DFT results

According to PBEsol, Ni₂Cu in I4/mmm, tetragonal (+2% biaxial strain in the (001) plane) has a mean density of states in a window of roughly ±0.2 eV centred on EF of 1.433 states/eV per atom, an average electron speed at the Fermi level of 2.211 10⁵ m/s, a spin polarization near EF of -71.02 %, a largest local magnetic moment (spin contribution) of 0.458 Bohr magnetons, a strain-induced change in total energy of 4.929 meV atom⁻¹ and a mean in-plane stress σ∥ (positive = tensile) of 3.552 GPa.

According to r2SCAN, SbBN₂ in R3m, rhombohedral has a mean density of states in a window of roughly ±0.2 eV centred on EF of 0.216 states/eV per atom and an average electron speed at the Fermi level of 5.180 10⁵ m/s.

According to LDA, WMo in Cmme, orthorhombic has a mean density of states in a window of roughly ±0.2 eV centred on EF of 0.562 states/eV per atom and an average electron speed at the Fermi level of 7.375 10⁵ m/s.

At the PBE level, Pb₂CuTlO₅ in P4/mmm, tetragonal shows a mean density of states in a window of roughly ±0.2 eV centred on EF of 0.428 states/eV per atom.

According to LDA (VWN), TiW in P2₁/m, monoclinic (+1.5% biaxial strain in the (001) plane) has a mean density of states in a window of roughly ±0.2 eV centred on EF of 1.178 states/eV per atom and an average electron speed at the Fermi level of 3.313 10⁵ m/s.

At the revTPSS level, LiPd in P6̄m2, hexagonal shows a mean density of states in a window of roughly ±0.2 eV centred on EF of 0.330 states/eV per atom and an average electron speed at the Fermi level of 7.444 10⁵ m/s.

According to LAK, AgCuAu in I4mm, tetragonal (at 16 GPa) has a mean density of states in a window of roughly ±0.2 eV centred on EF of 0.249 states/eV per atom and an average electron speed at the Fermi level of 11.21 10⁵ m/s.

According to PBEsol, SnGe in F4̄3m, cubic (remark: doubtful) has a mean density of states in a window of roughly ±0.2 eV centred on EF of 0.048 states/eV per atom.